Computed values

formula & symmetry & case & functional & result \\
\hline
Y$_{2}$MgO (yttrium magnesium oxide) & R$\bar{3}$m & - & r²SCAN & ΔE$_{f}$ -1.5 eV atom⁻¹ \\
Y2SiSe & R-3m & - & r2SCAN+rVV10 & bulk elastic modulus 72 GPa \\
CsTmCdSe$_{3}$ (cesium thulium cadmium selenide) & Cmcm & (0 1 0) surface plane & r2SCAN+rVV10 & specific surface energy 0.3 J/m2 \\
PmAgSb2 & P4/nmm & - & r2SCAN+rVV10 & bulk elastic modulus 73 GPa \\
Li5AlSi2O8 & C2 & - & HSE06 & computed min. direct gap 6.62 eV \\
BaMg5Ga3 & Cmcm & (001) surface, slab: large & RPBE & ΔE_O (RPBE) -1.70 eV \\
Zr$_{3}$As (zirconium arsenide) & P4$_{2}$/n & - & r2SCAN+rVV10 & ΔE$_{f}$ -0.9 eV atom⁻¹ \\
YB$_{3}$O$_{6}$ (yttrium metaborate) & C2 & - & HSE06 with spin-orbit coupling & computed band gap E$_{g}$ 6.8 eV \\